Within transition-state theory on optB88-vdW//r²SCAN+rVV10 (no better than guessing on published processes), the initial uptake of bis(ethylbenzene)molybdenum with no inhibitor on bare Mo(110) against bare a-HfO2 (precursor at 10 Pa) (remark: r2SCAN+rVV10 missed its lab check on sticking probabilities; first steps on ideal surfaces, not a film's selectivity; one patch of a glass that a learned potential made; the limits are for a further step that takes 1 s or no time; this approach missed its lab check on selectivity; uptake on Mo(110) may be too high; uptake on bare HfO2 is rough) is found to have a lower limit of log10 of the uptake rate on Mo(110) over that on bare HfO2 (150 °C) of 0.0 and a upper limit of log10 of the uptake rate on Mo(110) over that on bare HfO2 (150 °C) of 8.1.